Computed values

According to r²SCAN, Mo<sub>2</sub>ZrB<sub>4</sub> (Immm) has a small-sphere absorption in water over the 400–700 nm range of 15 μm²/μm³ and a small-sphere absorption in water over the 700–1350 nm range of 4.7 μm²/μm³. At the r²SCAN level, HfWSi (Pnma) shows a small-sphere absorption in water over the 400–700 nm range of 12 μm²/μm³ and a small-sphere absorption in water over the 700–1350 nm range of 5.2 μm²/μm³. According to r²SCAN, Sr2Ca2Ni3C5 (C2/m) has a small-sphere absorption in water over the 400–700 nm range of 19 μm²/μm³ and a small-sphere absorption in water over the 700–1350 nm range of 7.0 μm²/μm³. At the r²SCAN level, Ta13W3 (Amm2) shows a small-sphere absorption in water over the 400–700 nm range of 15 μm²/μm³ and a small-sphere absorption in water over the 700–1350 nm range of 5.8 μm²/μm³. At the r²SCAN level, SnNbTiC (P-3m1) shows a small-sphere absorption in water over the 400–700 nm range of 14 μm²/μm³ and a small-sphere absorption in water over the 700–1350 nm range of 5.9 μm²/μm³. According to r²SCAN, B1 HfN has a small-sphere absorption in water over the 400–700 nm range of 65 μm²/μm³ and a small-sphere absorption in water over the 700–1350 nm range of 0.46 μm²/μm³. According to r²SCAN, MgAl5S8 (F-43m) has a small-sphere absorption in water over the 400–700 nm range of 2.4 μm²/μm³ and a small-sphere absorption in water over the 700–1350 nm range of 23 μm²/μm³. According to r²SCAN+rVV10, Pd<sub>2</sub>BiTe<sub>2</sub> (P6<sub>3</sub>/mmc) has a small-sphere absorption in water over the 400–700 nm range of 17 μm²/μm³ and a small-sphere absorption in water over the 700–1350 nm range of 3.8 μm²/μm³.